ZnMgTl2H6 (Fm-3m), biaxial ε∥ = +1.6%, (110) plane; HSEsol (remark: doubtful: the step to a band edge, which was taken from another method's bands, may not hold here); calculated minimum direct band gap: 1.526 eV
Ti2ZrGeO8 (P2), +3% strain along the [010] axis, no transverse cell relaxation; PBE; calculated minimum direct band gap: 2.592 eV
Al3Ga2InN6 (P3m1), biaxial ε∥ = -2.4%, (10-10) plane; PBE0; calculated minimum direct band gap: 3.232 eV
zincblende GaSb (F-43m), biaxial ε∥ = +1%, (001) plane; r2SCAN; calculated minimum direct band gap: 0.333 eV; vs experimental value: unstrained GaSb (ZnS type, F-43m): band gap 0.7 eV (298 K)
2H-SiC, -1.2% axial strain in the [1-100] direction; GW (G0W0 from PBE); calculated minimum direct band gap: 4.992 eV; vs experimental value: unstrained SiC (3C, F-43m): smallest direct gap 6.0 eV (298 K)
NbTaNa2O6 (R3), +2% equibiaxial strain in (0001), other strain components zero; PBE; calculated minimum direct band gap: 4.182 eV
cubic GeTe (Fm-3m); LDA; calculated minimum direct band gap: 0.414 eV
GaAlAs2 (P3m1), +2% biaxial strain in the (0001) plane, other dimensions held; HSE06@PBE; calculated minimum direct band gap: 1.121 eV
GaInTe2, 2D slab; HSE06@PBE; calculated minimum direct band gap: 2.069 eV
As2SeS2, 2D slab, biaxial strain ε∥ = +2%; HSE06; calculated minimum direct band gap: 3.227 eV
Al3P2As (Imm2), on the lattice of Ga3P2As; HSE06@PBE; calculated minimum direct band gap: 2.246 eV
Ge3Si3N8 (Cc), biaxial ε∥ = -1%, (100) plane; HSE06@PBE; calculated minimum direct band gap: 5.056 eV